Calculated properties

At the DFT (r2SCAN) level, MoCoP [P-62m] shows a density of 8.60 g/cm³, an energy above competing phases of 7 meV/atom, a cohesive energy of 5.13 eV/atom and a states at Fermi level of 0.51 per eV per atom.
At the DFT (r2SCAN) level, Rb4 S7 Sc14 Se14 [C2/m] shows a density of 3.95 g/cm³, an energy above competing phases of 26 meV/atom, a cohesive energy of 4.94 eV/atom and a states at Fermi level of 0.28 per eV per atom.